{"formula": "monoclinic MnAgNaTe₃", "sg": "P2₁/m, No. 11", "xc": "r2SCAN+rVV10", "mean Bader basin volume V_Bader of Na [Å^3]": 10.3, "mean Bader basin volume V_Bader of Ag [Å^3]": 20.6, "mean Bader basin volume V_Bader of Mn [Å^3]": 12.8, "mean Bader basin volume V_Bader of Te [Å^3]": 37.6}
{"formula": "orthorhombic Co₂Ca₂GeC", "sg": "Immm, No. 71", "xc": "r2SCAN", "mean Bader basin volume V_Bader of Ca [Å^3]": 14.1, "mean Bader basin volume V_Bader of Co [Å^3]": 18.2, "mean Bader basin volume V_Bader of Ge [Å^3]": 25.0, "mean Bader basin volume V_Bader of C [Å^3]": 15.5}
{"formula": "tetragonal AlZn₃Pt₄Ca₂", "sg": "P-4m2, No. 115", "xc": "r2SCAN", "mean Bader basin volume V_Bader of Ca [Å^3]": 13.6, "mean Bader basin volume V_Bader of Pt [Å^3]": 27.0, "mean Bader basin volume V_Bader of Zn [Å^3]": 13.8, "mean Bader basin volume V_Bader of Al [Å^3]": 7.6}
{"formula": "trigonal MnZnCl₆", "sg": "P-31m, No. 162", "xc": "r2SCAN+U+rVV10", "mean Bader basin volume V_Bader of Zn [Å^3]": 10.2, "mean Bader basin volume V_Bader of Mn [Å^3]": 8.3, "mean Bader basin volume V_Bader of Cl [Å^3]": 28.2}
{"formula": "Li5NIBr", "sg": "Imm2", "xc": "r2SCAN", "mean Bader basin volume V_Bader of Li [Å^3]": 3.9, "mean Bader basin volume V_Bader of N [Å^3]": 35.1, "mean Bader basin volume V_Bader of I [Å^3]": 51.6, "mean Bader basin volume V_Bader of Br [Å^3]": 44.0}
{"formula": "RhPt2B", "sg": "Pmmn", "xc": "r2SCAN", "mean Bader basin volume V_Bader of Rh [Å^3]": 14.2, "mean Bader basin volume V_Bader of Pt [Å^3]": 16.2, "mean Bader basin volume V_Bader of B [Å^3]": 5.6}
{"formula": "hexagonal Ti₄AuC₂Bi", "sg": "P-6m2, No. 187", "xc": "r2SCAN", "mean Bader basin volume V_Bader of Ti [Å^3]": 9.8, "mean Bader basin volume V_Bader of Au [Å^3]": 24.9, "mean Bader basin volume V_Bader of C [Å^3]": 14.0, "mean Bader basin volume V_Bader of Bi [Å^3]": 26.8}
{"formula": "orthorhombic Al₂RhBa", "sg": "Cmcm, No. 63", "xc": "r2SCAN", "mean Bader basin volume V_Bader of Ba [Å^3]": 29.1, "mean Bader basin volume V_Bader of Rh [Å^3]": 35.7, "mean Bader basin volume V_Bader of Al [Å^3]": 15.4}
{"formula": "C7H7ClN4O", "sg": "P-1", "xc": "r2SCAN+rVV10", "mean Bader basin volume V_Bader of C [Å^3]": 8.9, "mean Bader basin volume V_Bader of H [Å^3]": 6.2, "mean Bader basin volume V_Bader of O [Å^3]": 13.7, "mean Bader basin volume V_Bader of N [Å^3]": 12.9, "mean Bader basin volume V_Bader of Cl [Å^3]": 29.8}
{"formula": "Pt2Sb", "sg": "C2/m", "xc": "r2SCAN", "mean Bader basin volume V_Bader of Pt [Å^3]": 18.8, "mean Bader basin volume V_Bader of Sb [Å^3]": 17.6}
{"formula": "Au4Sn2BiSb", "sg": "I4/mmm", "xc": "r2SCAN", "mean Bader basin volume V_Bader of Au [Å^3]": 25.2, "mean Bader basin volume V_Bader of Sn [Å^3]": 21.2, "mean Bader basin volume V_Bader of Bi [Å^3]": 23.7, "mean Bader basin volume V_Bader of Sb [Å^3]": 22.8}
{"formula": "orthorhombic Fe₂Mg₃O₇", "sg": "Cmc2₁, No. 36", "xc": "r2SCAN+U", "mean Bader basin volume V_Bader of Mg [Å^3]": 4.7, "mean Bader basin volume V_Bader of Fe [Å^3]": 6.8, "mean Bader basin volume V_Bader of O [Å^3]": 12.7}